At the r²SCAN level, D022 tantalum trialuminide shows a reflectance (450 nm) of 56 %, a reflectance (550 nm) of 52 %, a reflectance (633 nm) of 54 % and a reflectance (650 nm) of 55 %.
According to r2SCAN+rVV10, CsAgPb2Cl7 (I-4m2, no. 119) has a reflectance (450 nm) of 11 %, a reflectance (550 nm) of 10 %, a reflectance (633 nm) of 9 % and a reflectance (650 nm) of 9 %.